First-principles data

Formula, Space group, Case, Theory, Formation enthalpy [eV per atom]
Zr4NiP, #97, -, DFT-r2SCAN, -0.75
HgGaSbTe, #160, -, r²SCAN+rVV10, -0.18
Zr2SiN, #194, -, r²SCANh, -1.25
Sr7Cu16ZnO24, Cm, -, r²SCANh, -1.47
Y2HfN, #71, -, DFT-r2SCAN, -0.92
Cu8In4Al4PTe15, #1, -, HSEsol, -0.41
Sc3Mg3In2, #160, -, r²SCAN+rVV10, -0.30
Pu2Cu7, #166, -, DFT-r2SCAN, -0.08
Y2AsO, #59, -, DFT-r2SCAN, -2.48
Sc4Ga3Si, Pmm2, -, DFT-r2SCAN, -0.73
ThNi5Si3, #63, -, DFT-r2SCAN, -0.69
InNb3O9, #9, -, r²SCAN+rVV10, -2.74
Ba2AuInO4, #123, -, r²SCAN+rVV10, -2.15
YAlSiO5, #55, -, DFT-r2SCAN, -3.41
Ce3Zr5O16, C222, -, DFT-r2SCAN, -3.69
La2Al17, #166, -, r²SCAN+rVV10, -0.18
NaAg7Mg16Al8Te32, #121, -, HSEsol, -0.75
Ga32O47Se, #5, -, B3LYP, -1.87
NdCoSi2, #63, -, DFT-r2SCAN, -0.71
ZrTa9Si6, #38, no spin, DFT-r2SCAN, -0.59
Sr8Ca15CrSb16, #8, -, HSEsol, -1.12
lutetium tritelluride, #63, -, r²SCAN+rVV10, -0.94
Sr24Ti7SnO40, I-4m2, -, r²SCANh, -3.12
CaLaCrMoO6, Pc, -, r²SCAN+U, -2.90
GeTe3, P1, -, r²SCAN+rVV10, 0.04
smirnite (Bi2O2(TeO3)), -, -, r²SCAN+rVV10, -1.33
Sr4Cr3O9, #143, -, DFT-r2SCAN, -2.76
L21 Cu2TiAl, -, -, DFT-r2SCAN, -0.34
tohdite (Al5O7(OH)), -, -, DFT-HSE06, -2.93
Sr3Co2O6, #167, -, r²SCAN+rVV10, -2.36
RuPt7, Fm-3m, -, DFT (LDA), 0.04
LiMgPdGa, F-43m, -, DFT-r2SCAN, -0.56